First-principles data

## AlGaIn2O4 in No. 162, (0001)-plane biaxial strain: -1.5%
PBE results
atomic volume: 12.4 Å3/atom

## C3Sn in No. 115, under uniaxial strain of +0.8% in the [001] direction
PBE results
calculated E_g^dir: 0.614 eV

## Fe3GaTa2 in No. 194
PW91 results
net magnetic moment μ: 0.79 μB/atom

## ClCu3S3Te in No. 160
PBE results
frequency of the lowest Γ-point optical mode (negative values denote imaginary frequencies): 54.67 1/cm

## Bi2SeTe2, sheet
r2SCAN results
calculated E_g^dir: 1.491 eV

## CoHgMn4O8 in No. 216
r2SCAN results
calculated band gap on the k-point mesh, which may exceed the true gap (0 if below 0.1 eV): 0.00 eV

## CoNiS2 in No. 164
LAK results
remark: doubtful: it includes the strain energy of another functional's geometry
formation enthalpy: -0.24 eV per atom

## Br2MnN2V in No. 187, (0001)-plane biaxial strain: +1.5%
LDA results
net magnetic moment μ: 0.86 μB/atom